benzotriazole adsorbed on hydroxylated monoclinic ZrO2(-111), with 4.5 bridging OH per nm², molecular adsorption, coverage 0.75 nm⁻² by r2SCAN+rVV10 (remark: at best metastable, as a reacted form is lower in r2SCAN+rVV10; a bond of the surface opens) → deformation energy of the surface 0.51 eV, deformation energy of the adsorbate 0.22 eV, interaction energy of the deformed adsorbate and surface -2.19 eV, nonlocal dispersion term of the adsorption energy -0.26 eV
MoSi2, step along [1-11] on the (110) surface, C11b structure, unreconstructed, one layer high, from the vicinal (2 1 -1) surface with terraces 5.9 Å wide, lowest-energy edge termination in PBEsol at midway chemical potentials, whose least coordinated atom is Si with 5 neighbours, stoichiometric by LDA on rescaled PBEsol geometries (remark: the same calculation in r2SCAN+rVV10 missed its lab check) → step formation energy per period 569 meV, step formation energy per length 126.5 meV/Å
face-centered cubic iridium, substitutional manganese impurity by r2SCAN meta-GGA (remark: the same calculation in PBEsol missed its lab check) → isotropic principal value of the elastic dipole (positive if it expands the crystal) -2.1 eV
Si(001)-(2×1) with SB steps having rebonded edges and H passivation away from the reaction site, reaction Si4H10(g) → Si2H5* + Si2H5* (dissociative adsorption) at two neighbouring rebonded atoms at a step's foot (bare Si and bare Si), 4.73 nm² supercell by RPBE//r2SCAN+rVV10 (remark: not checked against measurements) → adsorption energy before reaction (negative if bound) 0.20 eV, reaction energy (from the separated reactants to the product) -1.61 eV